Simulation summary

[DFT (LDA)] Rb2HfBr4I2 (C2/m) (remark: doubtful: it includes the strain energy of another functional's geometry): E_f = -1.77 eV per atom
[DFT-r2SCAN] La2Ge2Se (R-3m), 2 GPa (remark: without LO-TO splitting): highest-frequency Γ mode without LO–TO splitting = 181 cm-1